{"compound": "amorphous In-Ga-Zn oxide (In:Ga:Zn = 3:2:1)", "system": "O atom (neighbours Ga at 1.84 Å (which has 4 O), Ga at 2.08 Å (6 O), In at 2.13 Å (4 O), In at 2.39 Å (6 O)), defect-free, quenched sample 5, 1 eV broadening, energy scale calibrated to ZnO's measured peak", "method": "LAK with a full core hole on r²SCAN geometries", "remark": "not checked against measurements; a learned potential made the glass", "O K-edge XAS peak cross-section (1st of 3 peaks) [Mb]": 0.83, "σ_abs at O K-edge peak 2 of 3 [Mb]": 1.14, "oxygen K-edge X-ray absorption cross section at peak 3 of 3 [Mb]": 0.92}
{"compound": "wurtzite GaN", "space_group": "P63mc", "system": "Ir on Ga's site, charge +1, spin 1/2, about Cs symmetry, nucleus: Ga with 4 N at 1.93 to 1.99 Å, 3.13 Å from the atom with the most spin, mean of 2 alike", "method": "r²SCAN on HSE06 geometries", "⁶⁹Ga quadrupole coupling constant [MHz]": 14.4, "Voronoi spin population of the atom [electrons]": 0.000}
{"compound": "4H-carborundum", "system": "Si–F complex (Si(C)–F(i)), at the h site of C, total magnetic moment 0 μ_B for q = +1 and 1 μ_B for q = 0, metastable configuration for q = +1", "method": "HISS + one-dimensional multiphonon theory with HSE06 coupling", "remark": "one charge is never the lowest (negative U); one vibration describes it poorly; from an extrapolated curve; other routes probably dominate; near or past the s-wave limit, so it only shows fast capture; such values missed their lab check badly, and real capture can be far faster", "σ_n(T = 300 K) for direct multiphonon capture of an electron at a defect of charge +1 [cm²]": 9e-13}
{"compound": "hafnium zirconate", "space_group": "No. 4", "system": "interstitial Au, chemically ordered alloy", "method": "DFT (r2SCAN)", "remark": "the spin is unsure; a lower state may be missing", "no. of unpaired e⁻ (charge +4)": 1, "no. of unpaired e⁻ (charge +3)": 0.0, "no. of unpaired e⁻ (charge +1)": 0.0, "no. of unpaired e⁻ (charge -1)": 0.0, "local magnetic moment on the Au atom in charge state +4, within its PAW sphere [Bohr magnetons]": 0.26}
{"compound": "hydroxylated rutile SnO2 (110) surface with terminal and bridging OH densities of 4.7 and 4.7 nm⁻² respectively", "system": "reaction O-GaEt2* + H2O → O-GaEt(OH)* + C2H6 (co-reactant's ligand exchange; following O-H* + GaEt3 → O-GaEt2* + C2H6; the grafted Ga is bonded to one O and one OH of the surface), surface supercell of 1.29 nm²", "method": "HSE06-D3(BJ)//r²SCAN+rVV10", "remark": "not checked against measurements; sensitive to the slab's thickness", "ΔE_ads before reaction (negative if bound) [eV]": -0.73, "reaction energy from separated reactants to separated products [eV]": -1.18, "reaction energy at the most stable site found, from separated reactants to separated products [eV]": -1.31, "E_rxn with the gaseous product still adsorbed, relative to the separated reactants [eV]": -1.42, "energy of desorption of the gaseous product [eV]": 0.24}
{"compound": "oxygen vacancy near the interface of (0001)-oriented GaN with HfO2", "system": "interface 2 between GaN (N face, (000-1)) and amorphous HfO2, 1.9 Å into the HfO2, 2 Hf nearest neighbours", "method": "hybrid DFT (HSE06)", "remark": "one site in one model; one charge is only metastable; the glass itself may hold the carrier; a nearby site is lower; a lower state of another sort isn't counted; includes a wider rearrangement of the stack; not converged with the cell's size; a lower structure may be missing; this method missed its lab check; includes rebonding", "vertical trap level above E_V of GaN, charge state +1 → +2 [eV]": 1.58, "relaxation energy after the vertical transition from charge +1 to +2 [eV]": 2.27, "configuration coordinate displacement ΔQ for the +2/+1 transition [amu^½ Å]": 21.1}
{"compound": "borophosphosilicate glass with three B and two P to 14 Si (modelled as Si28B6P4O75)", "system": "reaction P-O + H2S → P-SH + H-O of one molecule with one P-O bond, at one 1.57 Å bond picked as typical, with the attacked P bonded to 4 O, and the leaving O to 1 P and 1 Si at an angle of 123° to the bond", "method": "r²SCAN+rVV10", "remark": "not checked against measurements; the glass is a bond-switching model", "reactant complex energy with respect to the isolated molecule and the empty glass [eV]": -0.33}
{"compound": "alpha-Al2O3", "space_group": "R-3c", "system": "C on Al's site next to Ca on Al's site, charge -3, spin 1/2, about C1 symmetry, nucleus: Ca with 6 O at 2.06 to 2.40 Å and 1 C at 2.75 Å, part of the defect, 2.75 Å from the atom with the most spin", "method": "hybrid DFT (HSE06)", "remark": "the isotropic part lacks core polarization", "smallest-magnitude principal value of the ⁴³Ca hyperfine tensor [MHz]": 0.33, "middle principal ⁴³Ca hyperfine interaction constant by absolute value [MHz]": 0.64, "largest-magnitude principal value of the ⁴³Ca hyperfine tensor [MHz]": 0.82}
{"compound": "interstitial carbon close to the interface of Al2O3 with the (0001) face of 4H-SiC", "system": "Al2O3/4H-SiC(000-1) C-face interface 2, 0.6 Å into the amorphous Al2O3, neighbours 1 C, 1 O at q = +2 and 1 Al, 1 C, 1 O at q = -4", "method": "TASK", "remark": "one site in one model; includes a wider rearrangement of the stack; the same calculation in HSE06 missed its lab check", "U_eff = E(q+1) + E(q−1) − 2E(q) at q = +1 [eV]": -2.58, "U_eff = E(q+1) + E(q−1) − 2E(q) at q = 0 [eV]": 4.76}
{"compound": "gas-phase abstraction Cu(dmap)2 + CH3 → Cu(CH3N(CH3)CH2C(CH3)O)(dmap) + CH4", "system": "dmap: 1-dimethylamino-2-propoxide", "method": "transition-state theory with Eckart tunneling on PW6B95-D3(BJ)//ωB97X-D3(BJ)", "remark": "not checked against measurements; spin-contaminated", "log₁₀[k_∞(100 °C)/(cm³ molec⁻¹ s⁻¹)]": -14.9, "log₁₀[k_∞(200 °C)/(cm³ molec⁻¹ s⁻¹)]": -14.6, "log₁₀[k_∞(300 °C)/(cm³ molec⁻¹ s⁻¹)]": -14.3, "log₁₀[k_∞(400 °C)/(cm³ molec⁻¹ s⁻¹)]": -14.1}
{"compound": "gaseous BCl2(hmds)", "system": "name: (bis(trimethylsilyl)amino)dichloroborane", "method": "ωB97M-V//ωB97X-D3(BJ)", "remark": "not checked against measurements", "adiabatic ionization energy (AIE) [eV]": 8.54}
{"compound": "AbA-BcB-AbA-BcB-CaC-AbA-stacked 6L WSe2", "system": "stacking written from the bottom layer up, anion sites capitalized", "method": "optB86b-vdW", "remark": "not checked against measurements", "lattice constant set equal to that of the freestanding monolayer [Å]": 3.297, "ΔV (top vacuum − bottom vacuum) [mV]": -152.0, "2D polarization P_z (+z upward, normal to the layers) [pC/m]": -1.346}
{"compound": "the gas-phase protolysis In(CH3)3 + (CH3)3CNH2 → In((CH3)3CNH)(CH3)2 + CH4", "method": "ωB97X-D3(BJ)", "r_In–N (new bond in product 1) [Å]": 2.02, "In–N Mayer bond order in the first product (new bond)": 1.04, "net atomic charge of In in the first product by Hirshfeld partitioning [e]": 0.58, "r_H–C (new bond in product 2) [Å]": 1.10, "Mayer bond index for the H-C bond formed in the second product": 1.00}
{"compound": "Ga-Zn-O in the amorphous phase (Ga:Zn at. ratio 1:5)", "system": "O atom (bonded to 3 Zn at 1.91 to 1.96 Å), quenched, defect-free, sample ID 4", "method": "r²SCAN with semicore states", "remark": "such values missed their lab check; a learned potential made the glass", "oxygen-17 quadrupolar coupling C_Q [MHz]": 3.75}
{"compound": "hydroxylated monoclinic ZrO2 (-111) facet with 4.5 μ-OH groups per nm²", "system": "N atom (bonded to H and 2 C; donating an H bond to O) of intact adsorbed pyrrole, adsorbed at an areal density of 0.75/nm²", "method": "r²SCAN ΔSCF on r²SCAN+rVV10 geometries", "remark": "not checked against measurements", "core-level N 1s binding-energy shift (relative to N bonded to H and 2 C in gaseous pyrrole) [eV]": -1.38, "initial-state part of the N 1s shift (relative to N bonded to H and 2 C in gaseous pyrrole) [eV]": 0.08, "final-state (screening) part of the N 1s shift (relative to N bonded to H and 2 C in gaseous pyrrole) [eV]": -1.46}
{"compound": "Si vacancy near the interface of a HfO2/SiO2 stack on Si(110)", "system": "6.5 Å into the Si from interface 4, the lower (110) face of Si against SiO2, at a site bonded to 4 Si", "method": "hybrid DFT (HSE06)", "remark": "one site in one model; one charge is only metastable; a nearby site is lower; a lower state of another sort isn't counted; this method missed its lab check", "vertical charge transition level above the Si VBM (charge +2 → +1) [eV]": 0.03, "relaxation energy after the vertical transition from charge +2 to +1 [eV]": 0.20, "vertical charge transition level above the Si VBM (charge +1 → +2) [eV]": -0.40, "relaxation energy after the vertical transition from charge +1 to +2 [eV]": 0.23, "configuration coordinate displacement ΔQ for the +2/+1 transition [amu^½ Å]": 2.7}
{"compound": "Sc at the Σ9 (221)[1-10] symmetric tilt grain boundary in bcc Mo", "system": "one solute atom per 0.89 nm²", "method": "DFT (r2SCAN)", "remark": "not checked against measurements", "free-surface segregation energy, ΔE_seg^FS, relative to substitutional solute in bulk Mo, with the solute where cleavage leaves it (negative = segregation favored) [eV]": -1.29}
{"compound": "6-cation-layer CeO2(111) slab (fluorite, Fm-3m) in vacuum", "system": "1×2 cell, bare, 2 Gd on Ce sites and 1 O vacancy per 102 Å² cell, dopants in the middle layers", "method": "r²SCAN on r²SCAN+rVV10 geometries", "remark": "not checked against measurements", "solution energy (taking up bixbyite Gd2O3 and giving off fluorite CeO2) [eV per Gd]": 0.280, "abs. change in face-to-face E_vac offset (doped vs. undoped) [eV]": 0.11}
{"compound": "amorphous InGaZnO4 with a surface OH density of 6.9 nm⁻²", "system": "reaction O-H* + InMe2(dmp) → O-InMe(dmp)* + CH4 (first ligand exchange; dmp = 3-dimethylaminopropyl), simulation cell of area 1.16 nm²", "method": "r²SCAN+rVV10", "remark": "one patch of a glass that a learned potential made", "highest occupied level of the slab relative to the vacuum level before the reaction [eV]": -5.87, "vacuum-referenced LUMO level of the slab prior to the reaction [eV]": -4.00, "change in outward electric dipole moment per cell on forming the activated complex from the unreacted surface [e Å]": 0.34}
{"compound": "In2O3 (amorphous)", "system": "O atom (bonded to 4 In; 3.10 Å from the defect) at an O vacancy holding one H (charge +1; as H on metal; the missing O was bonded to 4 In; nearest metals In at 2.0 Å, In at 2.1 Å, In at 2.2 Å, In at 2.9 Å and In at 3.5 Å)", "method": "DFT (r2SCAN)", "remark": "such values missed their lab check; a learned potential made the glass", "oxygen-17 quadrupolar coupling C_Q [MHz]": 3.07, "quadrupolar asymmetry parameter η_Q": 0.51}
{"compound": "In-Zn-O in the amorphous phase (In:Zn at. ratio 5:1)", "system": "In atom (bonded to 5 O; to 6 O without the defect; 2.56 Å from the defect) at an O vacancy (charge +2; the missing O was bonded to 4 In; nearest metals In at 2.4 Å, In at 2.4 Å, In at 2.6 Å, In at 2.7 Å and In at 3.6 Å)", "method": "HSE06 on r²SCAN geometries", "remark": "such values missed their lab check, which had only other elements; a learned potential made the glass; the sign means little, as η is near 1", "¹¹⁵In quadrupolar coupling constant C_Q [MHz]": -219}
{"compound": "α-cristobalite SiO2(101) with 4.9 single silanols per nm²", "system": "reaction O-H* + SiH2(NMe2)2 → O-SiH2(NMe2)* + HNMe2 (first ligand exchange), 1.63 nm² cell", "method": "r²SCAN+rVV10", "remark": "this method missed its lab check on barriers; other bonds change too; the saddle may be that of another motion", "E_a, measured from an intermediate [eV]": 0.63, "ΔE‡ relative to separated reactants [eV]": -0.68, "barrier for the reverse step from an intermediate [eV]": 1.35, "effective activation barrier E_eff (maximum height of any state above any preceding state, desorption included) [eV]": 1.12}
{"compound": "the gas-phase oxidative addition Co(CH2CHCH2)(CO)2 + HI → CoH(CH2CHCH2)I(CO)2", "method": "ωB97M-V//ωB97X-D3(BJ)", "remark": "this method missed its lab check on activation energies", "298 K enthalpy of the transition structure for elementary step 2 of 2 on the singlet PES relative to infinitely separated reactants [kJ/mol]": -9.0}
{"compound": "amorphous Al2O3 on (-201) β-Ga2O3", "system": "O atom (bonded to 1 H at 0.97 Å and 3 Ga at 2.04 to 2.17 Å; bonded to the added H; 0.7 Å into the β-Ga2O3 from the interface) at interstitial H (charge +1; 0.1 Å into the amorphous Al2O3 from the interface) in a stack", "method": "PBEsol ΔSCF on HSE06 geometries", "remark": "atoms' shifts narrowly missed their lab check; one small model of the interface; the glass has partly ordered", "O 1s XPS binding-energy shift relative to the mean peak position in defect-free β-Ga2O3 [eV]": 2.18, "initial-state part of the O 1s shift (relative to the mean line inside the β-Ga2O3 without the defect) [eV]": 1.64, "final-state (screening) part of the O 1s shift (relative to the mean line inside the β-Ga2O3 without the defect) [eV]": 0.54}